Simulation summary

Compound & System & Functional & Remark & Result \\
\hline
amorphous SiO2 with 4.1 OH/nm² & reaction O-H* + Ru(tmm)(CO)3 → O-Ru(CO)3(tmm·H)* (Ru(tmm)(CO)3 = tricarbonyl(trimethylenemethane)ruthenium) at a full inhibitor layer of (dimethylamino)dimethyl(octyl)silane (bound by SiMe2(nOct)(NMe2) + H* → SiC10H23* + C2H7N; 2.8 per nm²), simulation cell cross-section 1.45 nm² & HSE06-D3(BJ)//r2SCAN+rVV10 & not checked against measurements; from a constrained structure, not a true saddle; one patch of a glass that a learned potential made; the slab has a lower form & transition-state energy (relative to the separated reactants) 3.75 eV; activation barrier (from the adsorbed state) 4.49 eV; shift of the transition-state energy by the inhibitor (inhibited less uninhibited surface, each at its best site) 3.63 eV \\
bare Cu(111) & reaction [C4H9S]* + SiH(NMe2)3 → NMe2* + [C4H9S]SiH(NMe2)2 (SiH(NMe2)3 = tris(dimethylamino)silane) at a full inhibitor layer of butanethiol (bound by BuSH → C4H9S* + ½ H2; 6.1 per nm²), less one molecule per cell,, 1.48 nm² cell & r2SCAN+rVV10 & not checked against measurements; from a constrained structure, not a true saddle & transition-state energy (relative to the separated reactants) 2.86 eV; activation barrier (from the adsorbed state) 3.36 eV \\